Simulation summary

r2SCAN run on InIrCa (P6̄2m) finished: formation energy = -0.5 eV/atom
r2SCAN run on InYCa (P6₃/mmc) finished: unscreened plasma energy of free electrons = 1.68 eV, least unscreened plasma energy over polarisations = 1.54 eV, lowest plasmon = 11.79 eV, plasmonic quality −ε1/ε2 at 633 nm = 0.43, sunlight absorbed by an opaque piece = 45 %, daylight through a 10 nm film = 34 %
r2SCAN+rVV10 run on C₈H₁₀Br₂N₆O₂Zn (P1̄) finished: nearest neighbours (N–H) = 1.01 Å, nearest neighbours (C–H) = 1.08 Å, nearest neighbours (C–O) = 1.24 Å, nearest neighbours (C–N) = 1.32 Å, nearest neighbours (Zn–N) = 2.03 Å, nearest neighbours (Zn–Br) = 2.42 Å
r2SCAN run on ZnAuMg (I4mm) finished: states at the Fermi level = 0.26 per eV per atom
r2SCAN+U run on Y₃VO₈H₃ (P2₁/m) finished: bulk over shear modulus = 2.13, longitudinal sound speed = 6.62 km/s, transverse sound speed = 3.56 km/s, mean sound speed = 3.97 km/s, Debye temperature = 535 K, minimum lattice thermal conductivity = 1.6 W/(m K)
r2SCAN+rVV10 run on CdCs₃Ge₂Br₉ (P3̄m1) finished: hole mass (in the ab plane) = 0.67 m_e, hole mass (along c) = 0.35 m_e
r2SCAN run on Rh₃CrAs₄ (Pm) finished: plasma frequency = 1.93 eV, rms Fermi velocity = 2.37 ×10⁵ m/s, resistivity times mean free path = 34.2 ×10⁻¹⁶ Ω m², lowest plasma frequency = 1.11 eV, highest plasma frequency = 2.62 eV, resistivity times mean free path along best axis = 19.5 ×10⁻¹⁶ Ω m²
r2SCAN run on Ga₅PtV₆ (Immm) finished: plasma frequency = 3.03 eV, rms Fermi velocity = 3.81 ×10⁵ m/s, resistivity times mean free path = 22.0 ×10⁻¹⁶ Ω m², lowest plasma frequency = 2.81 eV, highest plasma frequency = 3.28 eV, resistivity times mean free path along best axis = 18.8 ×10⁻¹⁶ Ω m²
HSE06 run on RhHgAg₂F₈ (P2/m) finished: sizes of the largest moments within atomic spheres (Rh) = 0.48 μB
r2SCAN+rVV10 run on SrY2Se3 (P-3m1) finished: interband ε2 (3 eV) = 0.71, interband ε2 (5 eV) = 6.5
r2SCAN run on SnRh₃Ba₃ (Cmcm) finished: absorption of a small sphere in water (400 to 700 nm) = 17 μm²/μm³, absorption of a small sphere in water (700 to 1350 nm) = 5.8 μm²/μm³
r2SCAN run on SnPt₅ (R32) finished: interband ε2 (0.5 eV) = 86, interband ε2 (0.75 eV) = 61, interband ε2 (1 eV) = 52, interband ε2 (1.25 eV) = 39, interband ε2 (1.5 eV) = 27, interband ε2 (2 eV) = 20
r2SCAN run on TiVCo2 (P4/mmm) finished: field gradient Vzz (Ti) = 0.94 ×10²¹ V/m², field gradient's asymmetry (Ti) = 0.00, quadrupole coupling size (Ti) = 5.64 MHz, highest NQR line (Ti) = 1.21 MHz, field gradient Vzz (V) = -0.26 ×10²¹ V/m², field gradient's asymmetry (V) = 0.00
r2SCAN+rVV10 run on AsTe (Fm3̄m) finished: permittivity at 633 nm (ε1) = -39, permittivity at 633 nm (ε2) = 6.6
r2SCAN+U run on Mn₂YCaO₆ (Pmc2₁) finished: shear modulus = 76.0 GPa, Young's modulus = 201 GPa, Poisson ratio = 0.32, density = 5.14 g/cm³, hydrostatic bulk modulus = 185 GPa, universal anisotropy index = 0.44
HSE06 run on lead(II) ferrocyanide (Pb₂Fe(CN)₆) (P3̄) finished: computed band gap = 4.8 eV